Simulation summary

crystal	symmetry	theory	remark	result
trigonal Zn$_2$CdO$_3$	P3m1, trigonal	r2SCAN	without LO-TO splitting	top zone-centre optical mode 581 1/cm
monoclinic Pt$_2$VSe$_4$Te$_2$	C2/m, monoclinic	rVV10+SOC	-	net magnetic moment μ 0.18 μB per atom